* hafnium diboride (space group P6/mmm), migration of the Re interstitial: optB86b-vdW on r2SCAN geometries (remark: not checked against measurements) in-plane migration barrier, (001) plane 2.91 eV, Em (3D) 3.13 eV, E_int − E_min, with E_int for the true interstitial and E_min for the lowest-energy form, on a host site 2.04 eV, Em for the direct interstitial mechanism, solute never residing on a host site 0.90 eV
* the Si adatom on Ca/Si-terminated R-3m CaSi2(11-20), top atoms shifted to the lowest form found in the cut's own cell: GGA-PBEsol (remark: the same calculation in r2SCAN missed its lab check on pure metals' adatoms; a lower path may exist; may depend on the cell's size; this form of the face wouldn't be stable in equilibrium) diffusion barrier Em along [1-10] 0.90 eV, Em⊥, migration barrier perpendicular to the [1-10] direction 1.01 eV, ΔE_mig (⊥ [1-10], relative to lowest metastable state on path) 0.97 eV
* tungsten carbide (space group P-6m2), vacancy-assisted Ir migration, on the C sublattice, in a pair with one C vacancy: r2SCAN meta-GGA (remark: not checked against measurements; activation energies built on it missed their lab check) in-plane migration barrier, (001) plane 4.23 eV, upper limit on the migration energy for diffusion in all three dimensions 5.10 eV, peak energy of the highest impurity–vacancy exchange step, measured from the most strongly bound impurity–vacancy pair 4.23 eV
* Pd2Si (space group P-62m), Pt migration by the interstitial mechanism: optB86b-vdW on r2SCAN geometries (remark: not checked against measurements; the whole cell distorts, so it may depend on the cell's size) Em (3D) 1.60 eV, highest saddle-point energy along the Pt diffusion path relative to bulk Pt 1.93 eV, Em for the direct interstitial mechanism, solute never residing on a host site 2.34 eV
* ditantalum nitride (space group P-31m), migration of the Ge interstitial: r2SCAN meta-GGA (remark: not checked against measurements; a lower, disordered structure isn't counted) in-plane migration barrier, (001) plane 1.84 eV, Em (3D) 2.41 eV, highest saddle-point energy along the Ge diffusion path relative to bulk Ge 7.15 eV, E_int − E_min, with E_int for the true interstitial and E_min for the lowest-energy form, on a host site 0.53 eV, Em for the direct interstitial mechanism, solute never residing on a host site 1.32 eV
* diffusion of the pair of substitutional S and a vacancy on Cu sites in bulk θ-CuAl2: RPBE (remark: the same calculation in r2SCAN missed its lab check; the defect's lowest form includes an antisite, and might come apart; a path might leave an antisite behind) diffusion barrier 1.06 eV
* Ta5N6 (space group P63/mcm), In migration by the interstitial mechanism: optB86b-vdW on r2SCAN geometries (remark: not checked against measurements; a lower path may be missing; may be a little too low, as the path may rely on the cell's periodic images) Em (3D) 6.25 eV, highest saddle-point energy along the In diffusion path relative to bulk In 11.02 eV, Em for the direct interstitial mechanism, solute never residing on a host site 14.06 eV
* diffusion of the Ti vacancy in bulk C54 TiSi2: rev-vdW-DF2 (remark: the same calculation in r2SCAN missed its lab check) diffusion barrier 3.67 eV
* Ru (space group P63/mmc), Ir migration by the vacancy mechanism, on Ru's site, paired with a vacancy of Ru: RPBE on r2SCAN geometries (remark: not checked against measurements) in-plane migration barrier, (001) plane 2.35 eV, upper limit on the migration energy for diffusion in all three dimensions 2.45 eV, peak energy of the highest impurity–vacancy exchange step, measured from the most strongly bound impurity–vacancy pair 2.35 eV, solute–vacancy binding energy (positive = attractive) 0.09 eV
* W2C (space group P-31m), Sb migration by the vacancy mechanism, on W's site, paired with a vacancy of W: optB86b-vdW on r2SCAN geometries (remark: not checked against measurements; activation energies built on it missed their lab check) in-plane migration barrier, (001) plane 3.82 eV, upper limit on the migration energy for diffusion in all three dimensions 3.98 eV, peak energy of the highest impurity–vacancy exchange step, measured from the most strongly bound impurity–vacancy pair 3.82 eV
* titanium silicon carbide (space group P63/mmc), migration of the Ta interstitial: r2SCAN meta-GGA (remark: not checked against measurements) in-plane migration barrier, (001) plane 0.57 eV, highest saddle-point energy along the Ta diffusion path relative to bulk Ta 3.01 eV, E_int − E_min, with E_int for the true interstitial and E_min for the lowest-energy form, on a host site 0.39 eV, Em for the direct interstitial mechanism, solute never residing on a host site 0.84 eV
* TiSi (space group Pnma), Ge migration by the interstitial mechanism, axes b < c < a: optB86b-vdW on r2SCAN geometries (remark: not checked against measurements) diffusion barrier along [010] 1.82 eV, Em (3D) 2.09 eV, highest saddle-point energy along the Ge diffusion path relative to bulk Ge 5.92 eV, E_int − E_min, with E_int for the true interstitial and E_min for the lowest-energy form, on a host site 0.53 eV, Em for the direct interstitial mechanism, solute never residing on a host site 1.29 eV
* dinickel silicide (space group Pnma), vacancy-assisted Bi migration, initial Bi substitution on the Ni sublattice with an Ni vacancy, most stable pair places Bi on a Si site, setting b < a < c: PBEsol on r2SCAN geometries (remark: not checked against measurements; an upper bound; activation energies built on it missed their lab check) diffusion barrier along [010] 2.15 eV, upper limit on the migration energy for diffusion in all three dimensions 2.42 eV, peak energy of the highest impurity–vacancy exchange step, measured from the most strongly bound impurity–vacancy pair 1.37 eV
* MoP (space group P-6m2), Ti migration by the interstitial mechanism: optB86b-vdW on r2SCAN geometries (remark: not checked against measurements) in-plane migration barrier, (001) plane 0.70 eV, Em (3D) 0.70 eV, highest saddle-point energy along the Ti diffusion path relative to bulk Ti 6.21 eV
* tantalum diboride (space group P6/mmm), vacancy-assisted Be migration, on the Ta sublattice, in a pair with one Ta vacancy: r2SCAN meta-GGA (remark: not checked against measurements; the ideal crystal is unstable in this method; activation energies built on it missed their lab check) in-plane migration barrier, (001) plane 5.40 eV, peak energy of the highest impurity–vacancy exchange step, measured from the most strongly bound impurity–vacancy pair 5.40 eV
* Ti2N (space group P42/mnm), Ca migration by the vacancy mechanism, on Ti's site, paired with a vacancy of Ti: PBEsol on r2SCAN geometries (remark: not checked against measurements; activation energies built on it missed their lab check) diffusion barrier along [001] 2.41 eV, upper limit on the migration energy for diffusion in all three dimensions 2.57 eV, peak energy of the highest impurity–vacancy exchange step, measured from the most strongly bound impurity–vacancy pair 0.61 eV